[harmonic transition-state theory on r2SCAN+rVV10//rev-vdW-DF2] Si2H6* + Cl* → SiH3SiH2* + HCl* on the Si-terminated PtSi(011) surface (b < a < c) (remark: the same calculation in rev-vdW-DF2 missed its lab check on barriers; only an estimate, as no saddle converged): log10 k_fwd (s⁻¹ per site, unit coverages) at 200 °C = 5.3, log10 k_fwd (s⁻¹ per site, unit coverages) at 300 °C = 6.5, log10 k_fwd (s⁻¹ per site, unit coverages) at 400 °C = 7.3, log10 of the backward rate constant in site⁻¹ s⁻¹ at 300 °C and unit coverages = 11.3
[rev-vdW-DF2//r2SCAN+rVV10] Ni(100) surface carrying 1.0 adsorbed sulfur atoms per nm², with no termination before adsorption, reaction 1/2 S2(g) → S(surface), periodic surface cell, 0.96 nm² in area (remark: r2SCAN+rVV10 missed its lab check): mean energy of reaction for building up this coverage from zero = -3.56 eV
[HSE] HfO2 in P42/nmc, interstitial Fe (remark: a lower state may be missing; a further charge may be stable; this method missed its lab check): highest stable charge q = 6 e, minimum stable charge q_min = 0.00 e
[r2SCAN + T-matrix and Boltzmann transport] diamond cubic silicon, substitutional yttrium dopant (Y(Si)), defect charge +1, Y in a relaxed off-site position, scattering by free carriers excluded (remark: this method missed its lab check on dopants that give free carriers; rough, as its electronic state depends on the k-points; sensitive to a small gap between the defect's levels): defect concentration at which κ_latt(300 K) is 10% below its defect-free value = 1.6e+18 cm^-3, defect concentration at which κ_latt(300 K) is 50% below its defect-free value = 3.4e+19 cm^-3
[r2SCAN on r2SCAN+rVV10 geometries] amorphous HfAl2O5, one H2O molecule, at one cell's lowest site, centred 0.94 Å from the nearest atom of the undisturbed glass, closest contact H to O 1.38 Å (remark: not checked against measurements; a learned potential made the glass; bonds of the glass change; for the intact gas, which may also react with the glass; counted from a lower form of the glass): energy of solution from the gas phase (negative if energetically favourable) = -0.52 eV
[r2SCAN+rVV10//rev-vdW-DF2] HCO_ads → CH_ads + O_ads on silicon-terminated TaSi2(10-12) (remark: the same calculation in rev-vdW-DF2 missed its lab check): activation energy from the adsorbed reactant = 0.26 eV
[HSE06-D3(BJ)//r2SCAN+rVV10] a-MoO3 surface (4.1 OH nm⁻²) representing the native oxide of molybdenum, reaction O-H* + HfCl4 → O-HfCl3* + HCl at a full inhibitor layer of aniline (bound by aniline + OH* → C6H6N* + H2O; 2.7 per nm²), 1.46 nm² of surface per supercell (remark: not checked against measurements; from a constrained structure, not a true saddle; one patch of a glass that a learned potential made): transition-state energy referenced to the reactants at infinite separation = -0.61 eV, activation barrier relative to the adsorbed state = 0.76 eV, change in transition-state energy on inhibition, inhibited minus uninhibited, most favourable site on each surface = -0.10 eV
[ωB97X-D3(BJ)] gaseous AlH⁺, doublet, cation of: aluminium monohydride: R_Al–H = 1.607 angstrom
[scalar-relativistic Hartree-Fock] two-atom system of uncharged He and Ge in free space, lowest state found, referenced to the free atoms (remark: not checked against measurements): energy relative to the separated atoms at R = 0.3 Å = 536.9 eV, energy relative to the separated atoms at R = 0.35 Å = 369.4 eV, energy relative to the separated atoms at R = 0.4 Å = 266.1 eV, energy relative to the separated atoms at R = 0.45 Å = 198.7 eV, energy relative to the separated atoms at R = 0.5 Å = 151.9 eV, energy relative to the separated atoms at R = 0.6 Å = 91.55 eV
[ωB97M-V//ωB97X-D3(BJ)] gaseous ZnCl2(CO), name: carbonyldichlorozinc (remark: not checked against measurements): vertical ionisation energy (VIE) = 11.34 eV, ionization energy (adiabatic) = 10.65 eV, vertical EA = 0.08 eV, adiabatic electron affinity E_ea = 1.33 eV, VDE (anion) = 2.32 eV
[rev-vdW-DF2] CNH2_ads → CNH_ads + H_ads on silicon-terminated Mo3Si(110) (remark: not checked against measurements): reaction energy E_rxn, non-interacting separate adsorbates = 0.50 eV
[LAK on r2SCAN geometries] underdense amorphous InGaZnO4 of density 5.24 g/cm³, O vacancy (charge +1; the missing O was bonded to 1 In, 1 Ga and 1 Zn; nearest metals Ga at 1.5 Å, Zn at 2.0 Å, In at 2.4 Å, Zn at 3.0 Å and In at 3.6 Å) (remark: not checked against measurements; a learned potential made the glass; this form is never the stable one in HSE06): In, Ga and H hyperfine-induced ESR width (SD of the full spectrum about its centre) = 63.2 mT, second-moment width √M_2 of the full In, Ga and H ESR hyperfine envelope omitting the nucleus with the largest share of M_2 = 11.7 mT, spin participation ratio (as a fraction of a cell of about 170 atoms) = 0.043
[CCSD(T)//ωB97X-D3(BJ)] ionizing collision of an electron with a free ZnH(SiH3) molecule producing Zn(SiH3) + H⁺ + 2e (remark: not checked against measurements): minimum energy thermochemically required for the reaction at 0 K = 16.86 eV
[ωB97M-V//ωB97X-D3(BJ)] gaseous AlF(NH2)2, name: diamidofluoroaluminium: N 2p character of the orbital vacated on vertical ionization = 99 %, r_rms (ionized orbital, vertical ionization) = 1.9 angstrom
[transition-state theory on optB88-vdW//r2SCAN+rVV10] bare Co(0001) surface, reaction CoCp2 → Co(C5H5)* + C5H5* (CoCp2 = bis(cyclopentadienyl)cobalt) at a full inhibitor layer of (dimethylamino)trimethylsilane (bound by SiMe3(NMe2) → SiC5H14N* + ½ H2; 2.0 per nm²), less one molecule per cell,, 1.47 nm² supercell, gas pressure 10 Pa (remark: not checked against measurements; from a constrained structure, not a true saddle; the inhibitors move aside, over an unknown barrier; with estimated vibrations): log10(k/s⁻¹) from the adsorbed state at 250 °C = -1.2
[transition-state theory on ωB97M-V//PBE0-D3(BJ)] gas-phase reaction Hf(NMe2)4 + NH3 → Hf(NH2)(NMe2)3 + HNMe2 (remark: not checked against measurements; the barrier from the reactants' complex may be much higher): log10 of the effective first-order rate constant in s⁻¹ for 100 Pa of coreactant at 200 °C = 0.0, log10 of the effective first-order rate constant in s⁻¹ for 100 Pa of coreactant at 300 °C = 0.4, log10 of the effective first-order rate constant in s⁻¹ for 100 Pa of coreactant at 400 °C = 0.6
[PBE0-D3(BJ)] gaseous GaCl2(OiPr): molecular dipole = 1.94 D, highest occupied molecular orbital (HOMO) energy = -8.43 eV, computed HOMO–LUMO gap = 6.84 eV, zero-point energy (ZPE) = 264.7 kJ/mol, standard molar entropy at 298 K = 423 J/(mol K), harmonic ν̃ of the most intense IR band = 1011 1/cm
[scalar-relativistic MP2] two-atom system of uncharged Ni and Cd in free space, lowest state found, referenced to the free atoms (remark: not checked against measurements): energy relative to the separated atoms at R = 1.8 Å = 3.720 eV, energy relative to the separated atoms at R = 2 Å = 0.893 eV, energy relative to the separated atoms at R = 2.2 Å = -1.054 eV, energy relative to the separated atoms at R = 2.4 Å = -0.492 eV
[RPBE on r2SCAN+rVV10 geometries] Mn single atom + V_S(top) + V_S(bottom), nearest pair, in free-standing 1T-HfS2 monolayer (remark: not checked against measurements): penetration barrier through the sheet from the landing site = 1.77 eV
[ωB97M-V//ωB97X-D3(BJ)] gaseous Ir(allyl)⁺, cation of: (allyl)iridium: ground state multiplicity M = 2
[r2SCAN+rVV10] SiH3(NiPr2) on β-Si3N4(0001) (6.0 F/nm², 6.0 NH/nm²), not dissociated, surface concentration 0.67E14 cm-2 (remark: not checked against measurements): adsorption energy (negative if bound) = -0.57 eV
[r²SCAN] Lu-doped In2O3 (Ia-3, 6.25% of In sites substituted, 1.9×10²¹ cm⁻³), neutral dopants periodically arranged on sites of symmetry 2 with 6-fold oxygen coordination, undoped lattice constants from r2SCAN, SOC omitted (remark: not checked against measurements; another form is close in energy, and other methods may prefer it): valence band edge shift due to doping (lowest split component) = -0.091 eV, weight of the lowest split VBM level in the spectral function = 11 %, doping shift ΔE_v of the second-lowest-energy component of the split VB edge = -0.010 eV, spectral weight of the second-lowest VBM-derived level = 82 %
[ωB97X-D3(BJ)] the gas-phase reaction Ru(cyclo[CHCHCHCHN])(EtCp) + Si(OH)4 → Ru(cyclo[CHCHCHCHN])(OSi(OH)3) + EtCpH, second reactant: a molecular model of a silanol, in a model with no Si-H; surface modeled: silica; EtCpH: 1-ethylcyclopentadiene (remark: the new group bends back onto the metal, which a surface may not allow): r_Ru–O (new bond in product 1) = 2.01 angstrom, MBO(Ru–O) for the new bond in the first product = 0.56, Hirshfeld charge of Ru in the first product = 0.39 e
[scalar-relativistic MP2] two-atom system of uncharged Co and Cs in free space, most stable electronic state found within the spin-unrestricted approach (remark: unlike r2SCAN's): twice the total spin projection (2S_z) at 0.5 Å = 2, twice the total spin projection (2S_z) at 0.6 Å = 0.00